DFT results

Formula, Symmetry, Method, Remark, Result
tetragonal LuPtGe3, "I4mm, #107", PET-OMat-S (machine-learned potential), -, elastic constant C11 127.9 GPa; elastic constant C12 87.10 GPa; elastic constant C13 79.63 GPa; elastic constant C33 150.7 GPa; elastic constant C44 -21.19 GPa
trigonal In3As2, "P-3m1, #164", SOGGA11, doubtful: the cell is unstable against strain in DFT, elastic constant C11 60.10 GPa; elastic constant C12 79.19 GPa; elastic constant C13 44.55 GPa; elastic constant C33 45.45 GPa; elastic constant C44 30.06 GPa
YZrF6, Fm-3m, SevenNet-0 (machine-learned potential), -, elastic constant C11 219.3 GPa; elastic constant C12 12.27 GPa; elastic constant C44 -1.14 GPa
tetragonal TlNa2CuO2, "I4mm, #107", PET-MAD-S 1.6+D3(BJ) (machine-learned potential), doubtful: the cell is unstable against strain in DFT, elastic constant C11 81.97 GPa; elastic constant C12 31.88 GPa; elastic constant C13 43.86 GPa; elastic constant C33 90.04 GPa; elastic constant C44 -7.38 GPa
tetragonal TaPt, "P4/mmm, #123", EAM (force field), doubtful: it relaxed to a cell whose proportions differ from the given one's by over 8%, elastic constant C11 350.8 GPa; elastic constant C12 91.98 GPa; elastic constant C13 151.4 GPa; elastic constant C33 243.7 GPa; elastic constant C44 40.60 GPa
hexagonal Y2ScSi6, "P6/mmm, #191", PET-OMAD-S (machine-learned potential), -, elastic constant C11 124.4 GPa; elastic constant C12 130.6 GPa; elastic constant C13 44.93 GPa; elastic constant C33 132.8 GPa; elastic constant C44 42.81 GPa
trigonal CaCu2Se2, "P-3m1, #164", MACE-MPA-0 (machine-learned potential), -, elastic constant C11 109.3 GPa; elastic constant C12 44.84 GPa; elastic constant C13 34.92 GPa; elastic constant C33 110.4 GPa; elastic constant C44 -2.22 GPa
PbInFeF6, P3m1, GGA-PBEsol, doubtful: the cell is unstable against strain in DFT, elastic constant C11 53.91 GPa; elastic constant C12 23.45 GPa; elastic constant C13 7.76 GPa; elastic constant C33 30.54 GPa; elastic constant C44 -287.2 GPa
TaVGe, P4/nmm, GGA-PBEsol, doubtful: the cell is unstable against strain in DFT, elastic constant C11 229.9 GPa; elastic constant C12 248.7 GPa; elastic constant C13 134.6 GPa; elastic constant C33 375.3 GPa; elastic constant C44 97.01 GPa
Ba2NiZn, R3m, PET-OMat-S (machine-learned potential), -, elastic constant C11 31.38 GPa; elastic constant C12 16.27 GPa; elastic constant C13 -0.26 GPa; elastic constant C33 0.22 GPa; elastic constant C44 0.00 GPa
SrAuH3, R3m, GGA-PBEsol, doubtful: the cell is unstable against strain in DFT, elastic constant C11 81.06 GPa; elastic constant C12 30.01 GPa; elastic constant C13 21.68 GPa; elastic constant C33 41.00 GPa
tetragonal Zr2ZnGe, "P4/mmm, #123", MACE-MPA-0 (machine-learned potential), -, elastic constant C11 110.2 GPa; elastic constant C12 100.9 GPa; elastic constant C13 90.94 GPa; elastic constant C33 164.6 GPa; elastic constant C44 43.13 GPa
Ta2RuRh, Fm-3m, GGA-PBEsol, doubtful: the cell is unstable against strain in DFT, elastic constant C11 118.4 GPa; elastic constant C12 332.2 GPa; elastic constant C44 69.64 GPa
trigonal P2O2S, "P-3m1, #164", MACE-MPA-0 (machine-learned potential), doubtful: it relaxed to a cell whose proportions differ from the given one's by over 8%, elastic constant C11 49.56 GPa; elastic constant C12 39.07 GPa; elastic constant C13 26.20 GPa; elastic constant C33 58.22 GPa; elastic constant C44 20.94 GPa
tetragonal CsCdAs, "P4/nmm, #129", SevenNet-0 (machine-learned potential), -, elastic constant C11 22.90 GPa; elastic constant C12 6.58 GPa; elastic constant C13 6.95 GPa; elastic constant C33 3.46 GPa; elastic constant C44 7.12 GPa
tetragonal Nb2Hf2GeSi, "P4mm, #99", MACE-MPA-0 (machine-learned potential), -, elastic constant C11 168.1 GPa; elastic constant C12 171.4 GPa; elastic constant C13 112.0 GPa; elastic constant C33 308.7 GPa; elastic constant C44 60.85 GPa